DFT results

* CaAl4SnSi4O16 (space group P-3): r2SCAN+rVV10 density 3.10 g cm⁻³, ΔE vs. competing phases 56 meV atom⁻¹, cohesive energy 6.35 eV/atom
* Ra9Sn4O16(O2) (space group P4/m): DFT-r2SCAN density 8.56 g cm⁻³, cohesive energy 4.91 eV/atom